Crystal, Space group, System, Method, Remark, Result, measured
BaAuCu, P6̄m2, "substitutional platinum on the gold site, 1 in 8", DFT (PBEsol), doubtful, substitution energy -0.13 eV, -
TaTi₂Cr₃P₃, Amm2, -, HSE06 hybrid DFT, -, average DOS within approximately ±0.4 eV of the Fermi level 0.196 states/eV per atom, -
tellurium(0001) slab, P3₁21, 9.9 Å film, HSE06 hybrid DFT, -, calculated band gap E_g 0.00 eV, "bulk Te (hexagonal, P3121): band gap 0.32 eV (electrical conductivity)"
Heusler MnCo₂Ge, -, "substitutional iron on the germanium site, 1 in 8", PBEsol+DMFT, -, maximum PM-phase persistent d-shell moment 3.392 μ_B; largest instantaneous d-electron local moment 3.577 μ_B, -
LaIr2GaGe, P4/nmm, -, MS-PBEl, doubtful: it includes the strain energy of another functional's geometry, formation energy -0.81 eV atom⁻¹, -
ZnAlAsSe, R3m, -, MACE-MPA-0 (machine-learned potential), without LO-TO splitting, maximum zone-center phonon frequency (no LO-TO splitting) 345 1/cm, -
YCr₂O₆, P3̄1m, -, HSE06 hybrid DFT, -, maximum site-projected spin moment 1.892 μ_B, -
dicobalt triselenide, -, "film with its surfaces parallel to the (0001) planes, about 10 Å thick, with Cr for the outermost Co", DFT (PBEsol), doubtful: a label or description may not fit the structure that was computed, maximum site-projected spin moment 2.522 μ_B, -
iron(III) arsenate(100) slab, Pmn2₁, 5.8 Å film, HSE06 hybrid DFT, not the ground state, ionization energy 8.79 eV, -
MgYNi₂Si₂(101̄0) slab, P3̄m1, 7.0 Å film, vdW-DF-cx, -, vacuum work function 4.41 eV, -
Y₅Bi₄Se, I4/m, -, HSE06 hybrid DFT, -, average DOS within approximately ±0.2 eV of the Fermi level 0.205 states/eV per atom, -
Mg₃Y₂, P4/mmm, -, r2SCAN+SOC, -, average DOS within approximately ±0.4 eV of the Fermi level 0.775 states/eV per atom, -